Calculated properties

crystal & symmetry & system & method & remark & result \\
\hline
Sr2PdH4 & I4/mmm, #139 & - & HSE & - & frequency of the lowest Γ-point optical mode (negative values denote imaginary frequencies) 89.20 cm⁻¹ \\
WMoS3Te & P3m1 & - & r2SCAN+D3(BJ) & without LO-TO splitting & maximum zone-center phonon frequency (no LO-TO splitting) 458 cm⁻¹ \\
Sc4As3S & Cmmm, #65 & -2% biaxial strain parallel to (001) & PET-MAD-S 1.6 (machine-learned potential) & - & frequency of the lowest Γ-point optical mode (negative values denote imaginary frequencies) 101.9 cm⁻¹ \\
Sr4PbTe5 & I4/mmm & - & evGW0@r2SCAN & - & calculated band-gap energy 1.96 eV \\
La2MnO2 & I4/mmm, #139 & - & PET-OMat-S (machine-learned potential) & not the ground state; doubtful: it relaxed to a cell whose proportions differ from the given one's by over 8% & c44 22.39 GPa; ν_VRH 0.205; longitudinal sound velocity vl (polycrystalline) 3.624 km/s; polycrystalline shear wave velocity 2.208 km/s; θD from elastic constants 249.9 K \\
Pb2SeTe & R-3m, #166 & - & GGA-PBEsol & without LO-TO splitting & maximum zone-center phonon frequency (no LO-TO splitting) 123 cm⁻¹ \\
NaPS2 & Cc, #9 & - & r²SCAN & - & mass per unit volume 2.127 g cm⁻³; average nearest-neighbor distance 2.275 angstrom; lattice constant a 12.47 angstrom; b-axis length 5.754 angstrom; unit cell dimension c 5.545 angstrom; conventional-cell β 112.0 deg \\
AuAlSSe & Pm, #6 & in the InAlSSe lattice & DFT-LDA & - & electronic DOS in a window of about ±0.2 eV centered on the Fermi energy 0.514 states/eV per atom \\
Hf2ZrRh & P4/mmm, #123 & +0.8% [110] uniaxial strain & PET-MAD-S 1.6 (machine-learned potential) & without LO-TO splitting & maximum zone-center phonon frequency (no LO-TO splitting) 154 cm⁻¹ \\
PtCu3 & C2/m, #12 & in the PtAu3 lattice & MACE-MPA-0 (machine-learned potential) & without LO-TO splitting & maximum zone-center phonon frequency (no LO-TO splitting) 104 cm⁻¹ \\
zinc-blende BeS & F-43m & at 4.5 GPa & DFT-LDA & - & static dielectric constant 7.0 \\
AgAl5 & P1, #1 & - & MACE-MPA-0 (machine-learned potential) & - & frequency of the lowest Γ-point optical mode (negative values denote imaginary frequencies) 64.77 cm⁻¹ \\
Zn6SSeTe4 & P3m1, #156 & - & PET-MAD-S 1.6 (machine-learned potential) & - & compression modulus 53 GPa \\
K2Li4PSb & Pmm2, #25 & - & HISS & - & frequency of the lowest Γ-point optical mode (negative values denote imaginary frequencies) 60.67 cm⁻¹ \\
Fe2SnSi3 & I4mm, #107 & - & RPA@PBEsol & doubtful: it includes the strain energy of another functional's geometry & formation enthalpy -0.07 eV atom⁻¹ \\
Al8PAs5Sb2 & R3m & - & r²SCAN & without LO-TO splitting & maximum zone-center phonon frequency (no LO-TO splitting) 440 cm⁻¹ \\
W3MoS4O4 & Pm, #6 & -2% [100] uniaxial strain & BEEF-vdW & - & mean atomic volume 15.8 Å³ per atom \\
K2BaSrI6 & C2/m & - & HSE & - & calculated band-gap energy 4.65 eV \\
ScAuO2 & R-3m, #166 & - & PBEsol+U & - & frequency of the lowest Γ-point optical mode (negative values denote imaginary frequencies) 105.3 cm⁻¹ \\
Ca2AgAuCu2Si4 & C222, #21 & - & PET-OMat-S (machine-learned potential) & - & mean atomic volume 17.8 Å³ per atom \\
La3LuCo4Si4 & I4mm, #107 & - & HSE & doubtful & calculated band-gap energy 0.45 eV \\
Ga5Al2P3Sb4 & R3m, #160 & - & PET-OMAD-S (machine-learned potential) & - & formation enthalpy -0.20 eV atom⁻¹ \\
Ge2SiC & P3m1, #156 & - & GGA-PBEsol & without LO-TO splitting & maximum zone-center phonon frequency (no LO-TO splitting) 725 cm⁻¹ \\
LiZn2GaAl & F222, #22 & - & r²SCAN & doubtful: the k-mesh, or the interpolation on it, may be too coarse & lattice constant a 5.414 angstrom; b-axis length 5.376 angstrom \\